formula, system, functional, remark, ⁶⁷Zn quadrupolar coupling constant C_Q [MHz], ∫(ρ↑ − ρ↓) dV over the atom's Voronoi cell [electrons]
wurtzite zinc monoxide, "sulfur–sodium complex (S(O)–Na(Zn)), charge 0, spin 1/2, about C3v symmetry, nucleus: Zn with 4 O at 1.96 to 1.98 Å, 4.58 Å from the atom with the most spin, mean of 6 alike", r2SCAN on HSE06 geometries, this charge is never the stable one, 3.07, 0.003